[DFT-LDA] TiTeSe [Cm] (remark: doubtful: it includes the strain energy of another functional's geometry): E_mix (ref. TiTe2 and TiSe2, both P-3m1) = 8.702 meV per atom
[DFT-LDA] trigonal Ti3TeSe5 [P31m] (remark: doubtful: it includes the strain energy of another functional's geometry): E_mix (ref. TiTe2 and TiSe2, both P-3m1) = 3.675 meV per atom